Computed values

| compound | symmetry | system | experiment | functional | cell parameter a [angstrom] | density [g/cm^3] | mean nearest-neighbor separation [angstrom] | shortest center-to-vertex distance in the O coordination polyhedron [angstrom] | d_max from O to its first coordination shell [angstrom] | perpendicular strain ε⊥ along the (111) normal [%] |
|---|---|---|---|---|---|---|---|---|---|---|
| cubic LaAlO3 | Pm-3m | -2% biaxial strain in the (111) plane | unstrained LaAlO3 (E2_1 (perovskite type), Pm-3m): a = 3.79 Å (listed as cubic, diffraction); unstrained LaAlO3 (rhombohedral perovskite, R-3c): density = 6.51 g/cm³ | DFT (PBEsol) | 3.734 | 6.824 | 2.017 | 1.867 | 1.867 | 1.014 |